ScInS₂ (space group #166), (0001) slab by r²SCAN => γ_surf 0.05 J m⁻²
ordered Ga₀.₂Al₀.₈N (space group #156), (101̄1) slab by r²SCAN (remark: may be polar) => γ_surf 2.65 J m⁻²
Ba3Y4O9 (space group R3), (01-12) surface by PBEsol => γ_surf 0.89 J m⁻²
Te₄S (space group #5), (310) slab by r2SCAN+rVV10 => γ_surf 0.26 J m⁻²
CuBeSi₃As₅ (space group #1), (032) slab by r²SCAN (remark: may be polar) => γ_surf 0.86 J m⁻²
Mg4Pd5Sn4 (space group P-43m), (100) surface by PBEsol => γ_surf 1.17 J m⁻²
NaAg₃In₄S₈ (space group #166), (011̄2) slab by r²SCAN => γ_surf 0.38 J m⁻²
PrHg₆ (space group #123), (102) slab by r²SCAN => γ_surf 0.57 J m⁻²
ordered Mg₀.₅Cd₀.₅I₂ (space group #164), (0001) slab by r2SCAN+rVV10 => γ_surf 0.10 J m⁻²
Co₃RhSn₃Ge₃Te₆ (space group #148), (314̄2) slab, without spin polarization by r²SCAN => γ_surf 0.78 J m⁻²
SrCaMn2Bi2H2 (space group P3m1), (11-20) surface by r²SCAN => γ_surf 0.47 J m⁻²
Pb₃Cd₂O₈ (space group #212), (110) slab by r²SCAN => γ_surf 0.70 J m⁻²
HgGaAlSiAs₄ (space group #82), (100) slab by r²SCAN => γ_surf 0.68 J m⁻²
LiSr₂Ge₃ (space group #70), (001) slab by r2SCAN+rVV10 => γ_surf 1.00 J m⁻²
Li₂Ge₃B₁₂ (space group #131), (100) slab by r²SCAN => γ_surf 1.47 J m⁻²
ordered Hg₀.₅Cd₀.₅Te (space group #115), (210) slab by r2SCAN+rVV10 => γ_surf 0.35 J m⁻²
SrGa2TiN4 (space group P3121), (11-22) surface by r²SCAN (remark: may be polar) => γ_surf 1.66 J m⁻²
Sr₄Ti₃Nb₂O₁₅ (space group #166), (011̄5) slab by r²SCAN => γ_surf 1.10 J m⁻²
Ta₄NbRe₃ (space group #123), (001) slab by PBEsol => γ_surf 3.61 J m⁻²
ordered Cs₀.₅Li₀.₅GaSCl₂ (space group #1), (110) slab by r²SCAN => γ_surf 0.22 J m⁻²
SrPt₃Ga₆ (space group #11), (102̄) slab by r²SCAN => γ_surf 0.85 J m⁻²
Sr2AlRhO6 (space group Cm), (112) surface by r²SCAN => γ_surf 1.22 J m⁻²
ordered AgGeSbSe₂.₅S₀.₅ (space group #7), (100) slab by r²SCAN => γ_surf 0.32 J m⁻²
X2-Y₂SiO₅, (101̄) slab by r²SCAN => γ_surf 1.10 J m⁻²
SiSF₈ (space group #81), (100) slab by r2SCAN+rVV10 => γ_surf 0.03 J m⁻²
ScTiH₄ (space group #123), (101) slab by r2SCAN+rVV10 => γ_surf 1.34 J m⁻²
cubic perovskite SrMnO₃, (210) slab by r2SCAN+U => γ_surf 1.50 J m⁻²
Ac₂O₃ (space group #164), (0001) slab by r²SCAN => γ_surf 0.82 J m⁻²
TiSnF6 (space group P1), (02-1) surface by r²SCAN (remark: perhaps lowered by a distortion) => γ_surf 0.16 J m⁻²
LiAlAs₂ (space group #29), (001) slab by r²SCAN (remark: may be polar) => γ_surf 0.40 J m⁻²
InPb₃Bi (space group #8), (201̄) slab by r2SCAN+rVV10 => γ_surf 0.55 J m⁻²
XeF₂ (space group #139), (110) slab by r2SCAN+rVV10 => γ_surf 0.15 J m⁻²